First-principles data

Task: estimate the DFT (r2SCAN) result for PdGe$_{2}$ (No. 58).
Answer: electrical resistivity of a square nanowire 8 nm wide at 300 K (r2SCAN, with any SOC correction) 22.4 μΩ cm, Drude relaxation time at 300 K (r2SCAN, with any spin-orbit correction) 8.8 fs, r2SCAN Ziman electron-phonon resistivity at 77 K, SOC-corrected where applicable 3.36 μΩ cm, ħω_p (r2SCAN, incl. any SOC correction) 5.33 eV, (1/ρ)(dρ/dT) of the phonon-limited resistivity at 300 K in r2SCAN with any SOC correction 0.356 % per K and maximum-to-minimum directional resistivity ratio from r2SCAN with any spin-orbit coupling correction 2.04